Calculated properties

With DFT-r2SCAN, we obtain for rhombohedral Zr6SnC [R-3, #148] a calculated bandgap energy of 0.00 eV.